{"compound": "ordered In₀.₂₅Ga₀.₇₅Se₀.₅S₀.₅", "space_group": "P3m1, no. 156", "system": "1 GPa", "method": "PBE+D4", "hole eff. mass (directional harmonic avg.) [m₀]": 0.269}
{"compound": "Li₃TaNb₂O₉", "space_group": "Cm, no. 8", "method": "LDA", "hole eff. mass (directional harmonic avg.) [m₀]": 1.549}
{"compound": "ordered Sc₀.₅In₀.₅N", "space_group": "P3̄m1, no. 164", "method": "PBE", "hole eff. mass (directional harmonic avg.) [m₀]": 0.424}
{"compound": "LaSc₂In₂N₅", "space_group": "R3m, no. 160", "method": "PBE", "hole eff. mass (directional harmonic avg.) [m₀]": 0.615}
{"compound": "BaFe₂HfO₆", "space_group": "R3, no. 146", "system": "biaxial ε∥ = -1%, (101̄0) plane", "method": "PBE", "hole eff. mass (directional harmonic avg.) [m₀]": 2.713, "largest single-site spin moment (m_max) [μB]": 3.726, "total energy per atom referenced to zero strain [meV atom⁻¹]": 1.759, "average of the two in-plane principal stresses (tension taken as positive) [GPa]": -2.049}
{"compound": "LaLuO₃ (lanthanum lutetium oxide)", "space_group": "P3m1, no. 156", "method": "PBE", "hole eff. mass (directional harmonic avg.) [m₀]": 1.188}
{"compound": "ordered Al₀.₇₅In₀.₂₅N", "space_group": "Pm3̄m, no. 221", "method": "PBEsol", "remark": "doubtful", "hole eff. mass (directional harmonic avg.) [m₀]": 0.400}
{"compound": "SnGeO₃", "space_group": "C2/m, no. 12", "system": "biaxial ε∥ = +0.75%, (001) plane", "method": "vdW-DF-cx", "hole eff. mass (directional harmonic avg.) [m₀]": 0.495}
{"compound": "W3MoSe8", "space_group": "P-6m2", "system": "-3% biaxial strain in the (0001) plane, other dimensions held", "method": "GFN1-xTB (tight binding)", "hole eff. mass (directional harmonic avg.) [m₀]": 0.955, "total energy per atom referenced to zero strain [meV atom⁻¹]": 21.72, "average of the two in-plane principal stresses (tension taken as positive) [GPa]": -6.492}
{"compound": "orthorhombic bismuth trifluoride", "method": "PBE", "remark": "doubtful", "hole eff. mass (directional harmonic avg.) [m₀]": 2.523}
{"compound": "GaAl₂P₃", "space_group": "I4̄m2, no. 119", "method": "LDA", "hole eff. mass (directional harmonic avg.) [m₀]": 0.296}
{"compound": "SrHfO3", "space_group": "R3m", "method": "LAK", "remark": "doubtful", "hole eff. mass (directional harmonic avg.) [m₀]": 1.280}
{"compound": "wurtzite zinc selenide", "method": "r2SCAN", "hole eff. mass (directional harmonic avg.) [m₀]": 0.342, "measured": "ZnSe (F-43m): hole mass = 0.6 m_e (density-of-states)"}
{"compound": "MgO (magnesium oxide)", "space_group": "P4₂/mnm, no. 136", "method": "PBE", "hole eff. mass (directional harmonic avg.) [m₀]": 2.007}
{"compound": "Cu₃In₂AlO₆", "space_group": "C2/m, no. 12", "system": "biaxially strained by +4.5% in the (010) plane, cell otherwise fixed", "method": "PBEsol", "remark": "doubtful: the gap is so narrow that the bands may be inverted", "hole eff. mass (directional harmonic avg.) [m₀]": 1.456}
{"compound": "ordered Mg₀.₂₅Zn₀.₇₅O", "space_group": "Pmm2, no. 25", "system": "biaxially strained by +1.5% in the (001) plane, cell otherwise fixed", "method": "PBE", "remark": "doubtful", "hole eff. mass (directional harmonic avg.) [m₀]": 0.580}
{"compound": "α-Si3N4", "space_group": "P31c", "system": "+1.8% shear strain between [0001] and [1-100]", "method": "GFN1-xTB (tight binding)", "remark": "doubtful", "hole eff. mass (directional harmonic avg.) [m₀]": 2.510}
{"compound": "Sn₂BiTaO₆", "space_group": "Pmm2, no. 25", "method": "rVV10", "hole eff. mass (directional harmonic avg.) [m₀]": 1.449}
{"compound": "cubic perovskite CaHfO3", "space_group": "Pm-3m", "method": "PBE", "remark": "doubtful", "hole eff. mass (directional harmonic avg.) [m₀]": 1.307}
{"compound": "ordered Hf₀.₂₅Ti₀.₂₅Zr₀.₅O₂", "space_group": "I4̄2m, no. 121", "system": "uniaxial [001] strain of +1.5%", "method": "r2SCAN", "hole eff. mass (directional harmonic avg.) [m₀]": 1.673, "total energy per atom referenced to zero strain [meV atom⁻¹]": 2.015, "uniaxial stress σ (positive in tension) [GPa]": 4.184}
{"compound": "GaAl₂B₂As₅", "space_group": "Imm2, no. 44", "system": "uniaxial [100] strain of -1%", "method": "PBEsol", "remark": "doubtful: the gap is so narrow that the bands may be inverted", "hole eff. mass (directional harmonic avg.) [m₀]": 0.234}
{"compound": "cubic BaTiO3", "space_group": "Pm-3m", "system": "+3% biaxial strain in the (001) plane", "method": "PBEsol+U", "hole eff. mass (directional harmonic avg.) [m₀]": 1.125, "total energy per atom referenced to zero strain [meV atom⁻¹]": 22.17, "average of the two in-plane principal stresses (tension taken as positive) [GPa]": 8.945}
{"compound": "ordered In₀.₅Al₀.₅N", "space_group": "P3m1, no. 156", "system": "uniaxial [11̄00] strain of +1.5%", "method": "PBE+D3(BJ)", "hole eff. mass (directional harmonic avg.) [m₀]": 0.428, "total energy per atom referenced to zero strain [meV atom⁻¹]": 1.863, "uniaxial stress σ (positive in tension) [GPa]": 3.063}
{"compound": "In₂GeSnO₇", "space_group": "Cm, no. 8", "method": "PBE", "hole eff. mass (directional harmonic avg.) [m₀]": 2.049}
{"compound": "ordered Ge₀.₁₂₅Si₀.₈₇₅", "space_group": "I4̄2m, no. 121", "method": "PBE", "hole eff. mass (directional harmonic avg.) [m₀]": 0.204, "modulus of rigidity (Hill average) [GPa]": 61.10, "Young's modulus (Voigt–Reuss–Hill average) [GPa]": 148.0, "elastic tensor component C11 [GPa]": 147.7, "elastic tensor component C12 [GPa]": 54.14}
{"compound": "Mg₂Cd₄S₃Se₃", "space_group": "P3m1, no. 156", "system": "8 GPa", "method": "GLLB-SC", "hole eff. mass (directional harmonic avg.) [m₀]": 0.488}
{"compound": "NaKGeF₆", "space_group": "F4̄3m, no. 216", "method": "r2SCAN", "remark": "doubtful", "hole eff. mass (directional harmonic avg.) [m₀]": 4.591}
{"compound": "InGaAl2N4", "space_group": "Pm", "system": "+1% biaxial strain in the (001) plane", "method": "PBE", "hole eff. mass (directional harmonic avg.) [m₀]": 0.539, "total energy per atom referenced to zero strain [meV atom⁻¹]": 2.365, "average of the two in-plane principal stresses (tension taken as positive) [GPa]": 3.197}
{"compound": "ordered Mg₀.₇₅Cd₀.₂₅O", "space_group": "Pm3̄m, no. 221", "system": "biaxial ε∥ = -2%, (001) plane", "method": "GLLB-SC", "remark": "doubtful", "hole eff. mass (directional harmonic avg.) [m₀]": 0.747}
{"compound": "cubic cesium silver bismuth chloride", "system": "biaxial ε∥ = -1.2%, (111) plane", "method": "r2SCAN", "hole eff. mass (directional harmonic avg.) [m₀]": 0.428, "total energy per atom referenced to zero strain [meV atom⁻¹]": 1.278, "average of the two in-plane principal stresses (tension taken as positive) [GPa]": -0.468}
{"compound": "SrBaHfSnO₆", "space_group": "P4/mmm, no. 123", "method": "r2SCAN", "remark": "doubtful", "hole eff. mass (directional harmonic avg.) [m₀]": 1.615}
{"compound": "KScHg₂F₈", "space_group": "Cm, no. 8", "method": "PBE", "hole eff. mass (directional harmonic avg.) [m₀]": 3.100}